Simulation summary

Cu2C2N3H2Br2 in C2/c | r2SCAN | F<sub>vib</sub> including zero-point energy at 50 K: 132 meV/atom | F<sub>vib</sub> including zero-point energy at 100 K: 129 meV/atom | F<sub>vib</sub> including zero-point energy at 200 K: 115 meV/atom | F<sub>vib</sub> including zero-point energy at 298 K: 96 meV/atom | F<sub>vib</sub> including zero-point energy at 600 K: 8 meV/atom | F<sub>vib</sub> including zero-point energy at 1000 K: -155 meV/atom
AsGeP in #5 | r2SCAN+rVV10 and r2SCAN | elastic constant C<sub>44</sub>: 43.6 GPa | elastic constant C<sub>55</sub>: 17.4 GPa | elastic constant C<sub>66</sub>: 14.4 GPa | elastic constant C<sub>15</sub>: -2.5 GPa | elastic constant C<sub>25</sub>: -4.5 GPa | elastic constant C<sub>35</sub>: -15.4 GPa
Cr<sub>5</sub>MgS<sub>8</sub> in #119, absolute temperature 300 K | r2SCAN | lattice thermal conductivity along the a axis: 13 W/mK | κ<sub>L</sub>,b: 13 W/mK | κ<sub>lat</sub> (c axis): 10 W/mK
Bi3In5S12 in C2/m | r2SCAN | static relative permittivity: 43.1
AlOZr<sub>3</sub> in #63 | r2SCAN | v<sub>F</sub>,rms: 0.43 ×10⁶ m/s | logarithmic moment ω<sub>ln</sub> of the Eliashberg function: 21 meV | coupling-weighted RMS phonon energy: 26 meV | product λ⟨ω²⟩ of electron-phonon coupling strength and mean-square phonon energy: 280 meV² | phonon energy ħω where cumulative λ(ω) reaches λ/2: 20 meV | ħω_max: 52 meV
CuOScSe in #129, electrons | r2SCAN + SOC (remark: The undoped crystal's own electrons and holes change the coefficient by 10 μV/K or more up to 10¹⁸ per cm³ at 900 K, and the second set's often at heavier doping and lower temperature too. Those values hang on the gap, and on giving electrons and holes the same relaxation time. r2SCAN usually makes a gap too narrow. HSE06 gives these bands a gap of 2.19 eV) | thermopower S with 1e+18 carriers/cm³ at 900 K: -790 μV K⁻¹ | thermopower S with 1e+19 carriers/cm³ at 900 K: -608 μV K⁻¹ | thermopower S with 1e+20 carriers/cm³ at 900 K: -410 μV K⁻¹ | thermopower S with 1e+21 carriers/cm³ at 900 K: -212 μV K⁻¹
As<sub>2</sub>O<sub>6</sub>S in #18, holes | HSE06 + SOC | thermopower S with 1e+18 carriers/cm³ at 900 K: 714 μV K⁻¹ | thermopower S with 1e+19 carriers/cm³ at 900 K: 515 μV K⁻¹ | thermopower S with 1e+20 carriers/cm³ at 900 K: 320 μV K⁻¹ | thermopower S with 1e+21 carriers/cm³ at 900 K: 142 μV K⁻¹
AuBaTe<sub>3</sub>Y in #63 | r2SCAN+rVV10 | mean atomic volume: 31.6 Å³ per atom
thortveitite-type Mn2P2O7 in C2/m | PBEsol+U | ion-clamped dielectric constant: 3.17 | ionic dielectric constant ε<sub>ion</sub>: 6.62 | index of refraction: 1.78 | optical birefringence: 0.034 | R (below E<sub>g</sub>): 0.079 | high-frequency polarizability α<sub>∞</sub>: 12.8 Å³ per formula unit; vs experiment: refractive index 1.695 (at 589 nm)
AgAsO<sub>6</sub>Se in #149, absolute temperature 600 K | r2SCAN | upper cut-off frequency enclosing 50% of the integrated spectral thermal conductivity κ(ω): 194 1/cm | upper cut-off frequency enclosing 90% of the integrated spectral thermal conductivity κ(ω): 422 1/cm
BaLaNO in #29, absolute temperature 600 K | r2SCAN | lattice thermal conductivity along the a axis: 2.4 W/mK | κ<sub>L</sub>,b: 1.8 W/mK | κ<sub>lat</sub> (c axis): 4.2 W/mK
PtS<sub>4</sub>Sn in #12 | r2SCAN and r2SCAN+rVV10 | static relative permittivity: 12.9